First-principles data

## Co3Zn2B2 in #65, FM spin arrangement
HSE06 hybrid DFT results
remark: doubtful: the cell isn't fully relaxed
mean density of states in a window of roughly ±0.4 eV centred on EF: 0.174 states/eV per atom
spin polarization around the Fermi energy: 14.83 %
maximum site-projected spin moment: 1.868 μ_B

## Cu2FeGeSe4 in #31
DFT-LDA results
remark: not the ground state
mean density of states in a window of roughly ±0.4 eV centred on EF: 0.457 states/eV per atom
spin polarization around the Fermi energy: -70.31 %
maximum site-projected spin moment: 3.234 μ_B

## Au3AgIn3Sb2 in #21
GGA-PBEsol results
mean density of states in a window of roughly ±0.4 eV centred on EF: 0.346 states/eV per atom
ΔE relative to the I-4m2 configuration: 1.297 meV atom⁻¹

## Ti10B5CSi4 in #6, uniaxial [100] strain of -0.5%
r2SCAN meta-GGA results
mean density of states in a window of roughly ±0.4 eV centred on EF: 0.436 states/eV per atom
strain energy: 0.239 meV atom⁻¹
stress along the uniaxial loading direction (positive for tension): -0.842 GPa

## CoCu11 in #12
PBEsol+SOC results
mean density of states in a window of roughly ±0.4 eV centred on EF: 0.525 states/eV per atom
maximum site-projected spin moment: 1.275 μ_B
maximum absolute local orbital moment: 0.133 μ_B

## Mo2NbVSe8 in #25
HSE06+D3(BJ) results
mean density of states in a window of roughly ±0.4 eV centred on EF: 0.197 states/eV per atom
spin polarization around the Fermi energy: -25.92 %
maximum site-projected spin moment: 1.137 μ_B

## Cu4Sb6N12O in #217
DFT-LDA results
mean density of states in a window of roughly ±0.4 eV centred on EF: 0.700 states/eV per atom

## NbPt4S6Se4 in #156
GFN1-xTB (tight binding) results
mean density of states in a window of roughly ±0.4 eV centred on EF: 0.442 states/eV per atom

## LaYPt4Ni6 in #71, FM spin arrangement
r2SCAN meta-GGA results
mean density of states in a window of roughly ±0.4 eV centred on EF: 0.781 states/eV per atom
spin polarization around the Fermi energy: -44.54 %
maximum site-projected spin moment: 0.638 μ_B

## Ti7In4 in #166, uniaxial [0001] strain of +1%
DFT-LDA results
mean density of states in a window of roughly ±0.4 eV centred on EF: 1.362 states/eV per atom

## Ag8In3Sn in #160, +3% [0001] uniaxial strain, lateral dimensions fixed
rev-vdW-DF2 results
mean density of states in a window of roughly ±0.4 eV centred on EF: 0.364 states/eV per atom

## Mn3Cu2IrSi6 in #12
AM05 results
mean density of states in a window of roughly ±0.4 eV centred on EF: 0.531 states/eV per atom